Computed values

Within SevenNet-0 (machine-learned potential), a neutral Ru vacancy (V(Ru)) (14-fold site) in Ru₃CuAl₄ (Pmmm, orthorhombic) (32 atoms per supercell, pure elements as reference) is found to have a formation energy of 1.30 eV.

A neutral Fe vacancy (V(Fe)) in EuFe₂P₂ (I4/mmm, tetragonal) (25 atoms per supercell, pure elements as reference) was studied in PBEsol, where its formation energy equals 1.65 eV.

Neutral N in an interstitial position (Nᵢ) in Y₆PSe₃S₂ (C2/m, monoclinic) (36 atoms per supercell, pure elements as reference) was studied in OFR2 (remark: doubtful: it includes the strain energy of another functional's geometry), where its formation energy equals -0.75 eV.

A neutral Hf vacancy (V(Hf)) in a sheet of HfSe₃ (supercell size: 32 atoms, chemical potential limit: Hf-rich) was studied in SevenNet-0 (machine-learned potential), where its formation energy equals 5.06 eV.

The neutral Bi self-interstitial (Biᵢ) in AgCuBiO₄ (Imma, orthorhombic) (28 atoms per supercell, pure elements as reference) was studied in GAM (remark: doubtful: it includes the strain energy of another functional's geometry), where its formation energy equals 0.50 eV.

The neutral Ag self-interstitial (Agᵢ) in LaAgGa₂Al (I-4m2, tetragonal) (25 atoms per supercell, pure elements as reference) was studied in r2SCAN-L (remark: doubtful: it includes the strain energy of another functional's geometry), where its formation energy equals 2.89 eV.

A neutral Ba vacancy (V(Ba)) (site 2 of 2) in Ba₂LaYSe₄ (P2/m, monoclinic) (32 atoms per supercell, pure elements as reference) was studied in PET-MAD-S 1.6 (machine-learned potential), where its formation energy equals 1.66 eV.

Within r2SCAN, a neutral Ca vacancy (V(Ca)) in CaIr₂SiGe (I4mm, tetragonal) (25 atoms per supercell, pure elements as reference) is found to have a formation energy of 3.54 eV.